{"compound": "the reaction WBr5* + Si* → WBr4* + SiBr* on Si-terminated tetragonal WSi2(112) precovered with 14.5 Si per nm²", "system": "1.24 nm² cell", "method": "r²SCAN+rVV10//rev-vdW-DF2", "remark": "the same calculation in rev-vdW-DF2 missed its lab check on clean surfaces' barriers; the surface itself rearranges; the search may have missed a lower arrangement of the layer; only an estimate, as no saddle converged", "coverage-induced shift of the transition-state energy from its clean-surface value, both relative to the gas phase [eV]": 0.65}
{"compound": "HCOOH* dissociation into COOH* + H* on the Ir(211) surface at an acac coverage of 1.6 nm⁻²", "system": "1.82 nm² cell, acac: acetylacetonate", "method": "optB88-vdW//rev-vdW-DF2", "remark": "the same calculation in rev-vdW-DF2 missed its lab check on clean surfaces' barriers; the layer has a lower arrangement that the search missed; counts from the reactant's rearranged layer; the top may be too high, as its layer is in a higher form than the reactant's; the search may have missed a lower arrangement of the layer; the clean surface's cell may differ in width; the clean surface's value is doubtful", "coverage-induced shift of the transition-state energy from its clean-surface value, both relative to the gas phase [eV]": 0.25}
{"compound": "reaction SiH2Cl2* → SiH2Cl* + Cl* on Si-terminated IrSi(011) (axes b < a < c) precovered with 4.4 PF3 per nm²", "system": "1.57 nm² cell", "method": "RPBE//rev-vdW-DF2", "remark": "the clean surface's value is doubtful; it binds differently on the clean surface", "coverage-induced shift of the transition-state energy from its clean-surface value, both relative to the gas phase [eV]": 1.94}
{"compound": "surface reaction Ru(acac)2(CO)2* -> Ru(acac)(CO)2* + acac* on the (10-15) surface of Ru precovered with 10.6 B per nm²", "system": "1.69 nm² cell, acac: acetylacetonate", "method": "optB88-vdW//rev-vdW-DF2", "remark": "the same calculation in rev-vdW-DF2 missed its lab check on clean surfaces' barriers; the barrier may be too high, as the path starts above the reactants' lowest state; the surface itself rearranges; the search may have missed a lower arrangement of the layer; the clean surface was searched harder than the layer; DFT didn't follow the whole path; it binds differently on the clean surface; the clean surface's value is doubtful", "coverage-induced shift of the transition-state energy from its clean-surface value, both relative to the gas phase [eV]": 1.17}